First-principles data

Task: estimate the MACE-MPA-0+D3(BJ) (machine-learned potential) result for an isolated sheet of AsSe2 in No. 12 (1 monolayer).
Answer: formation energy 0.0 eV per atom